Calculated properties

When Mg₃Mn₂H₁₆ in P-4, No. 81 is calculated with r2SCAN, the calculated band gap is 2.5 eV.